Simulation summary

Formula	System	Method	Remark	Result
bare W(110)	reaction Hf(NMe2)4 → Hf(NMe2)3* + NMe2* (Hf(NMe2)4 = tetrakis(dimethylamido)hafnium) at a full inhibitor layer of chlorotrimethylsilane (bound by SiMe3Cl → SiC3H9* + Cl*; 2.0 per nm²), 1.48 nm² cell, gas at 10 Pa	transition-state theory on optB88-vdW//r2SCAN+rVV10	not checked against measurements; from a constrained structure, not a true saddle; the inhibitors move aside, over an unknown barrier; with estimated vibrations	log10 of the rate constant from the adsorbed state in s⁻¹ at 250 °C -0.1
non-crystalline HfO2 with 6.7 surface OH groups per square nanometer	reaction [C5HF6O2]* + Hf(NMe2)4 → NMe2* + [C5HF6O2]Hf(NMe2)3* (Hf(NMe2)4 = tetrakis(dimethylamido)hafnium) at a full inhibitor layer of hexafluoroacetylacetone (enol) (bound by Hhfac + OH* → C5HO2F6* + H2O; 2.5 per nm²), 1.19 nm² surface unit cell, gas-phase pressure of 10 Pa	transition-state theory on rev-vdW-DF2//r2SCAN+rVV10	not checked against measurements; from a constrained structure, not a true saddle; one patch of a glass that a learned potential made; with estimated vibrations	log10 of the rate constant from the adsorbed state in s⁻¹ at 250 °C -27.0
clean Ru(0001) surface	reaction [C2H3O2]* + Hf(NEtMe)4 → NEtMe* + [C2H3O2]Hf(NEtMe)3* (Hf(NEtMe)4 = tetrakis(ethylmethylamido)hafnium) at a full inhibitor layer of acetic acid (bound by AcOH → C2H3O2* + ½ H2; 7.6 per nm²), less one molecule per cell,, 1.57 nm² surface unit cell, gas-phase pressure of 10 Pa	transition-state theory on rev-vdW-DF2//r2SCAN+rVV10	not checked against measurements; from a constrained structure, not a true saddle; with estimated vibrations	log10 of the rate constant from the adsorbed state in s⁻¹ at 250 °C -20.1
model SiOCH: methylated a-SiO2, 2.8 Si-CH3 nm⁻², 1.4 OH nm⁻²	reaction nPrCOOH → C4H7O2* + H* (by O-H scission, opening one of the surface's Si-O bonds; nPrCOOH = butanoic acid), 1.45 nm² surface unit cell, gas-phase pressure of 10 Pa	transition-state theory on optB88-vdW//r2SCAN+rVV10	r2SCAN+rVV10 missed its lab check on sticking probabilities; one patch of a glass that a learned potential made; the slab may have a lower form; with estimated vibrations	log10 of the rate constant from the adsorbed state in s⁻¹ at 250 °C -4.3
non-crystalline Al2O3 with 7.2 surface OH groups per square nanometer	reaction O-[C4H12NSi]* + MoO2Br2 → O-MoOBr2(O[C4H12NSi])* at a full inhibitor layer of bis(dimethylamino)dimethylsilane (bound by SiMe2(NMe2)2 + H* → SiC4H12N* + C2H7N; 1.8 per nm²), less one molecule per cell,, 1.11 nm² surface unit cell, gas-phase pressure of 10 Pa	transition-state theory on rev-vdW-DF2//r2SCAN+rVV10	not checked against measurements; an unconfirmed saddle; one patch of a glass that a learned potential made; other bonds change too; the slab has a lower form; with estimated vibrations	log10 of the rate constant from the adsorbed state in s⁻¹ at 400 °C 2.8
amorphous Si3N4, surface groups: 4.3 NH2/nm² + 4.3 NH/nm²	reaction [C11H19O2]* + MoO2Cl2 → Cl* + [C11H19O2]MoO2Cl at a full inhibitor layer of 2,2,6,6-tetramethyl-3,5-heptanedione (enol) (bound by Hthd + NH2* → C11H19O2* + NH3; 1.7 per nm²), 1.16 nm² surface unit cell, gas-phase pressure of 10 Pa	transition-state theory on optB88-vdW//r2SCAN+rVV10	not checked against measurements; from a constrained structure, not a true saddle; its edge-sharing tetrahedra may be unusually reactive; one patch of a glass that a learned potential made; the slab has a lower form; with estimated vibrations	log10 of the rate constant from the adsorbed state in s⁻¹ at 400 °C -13.1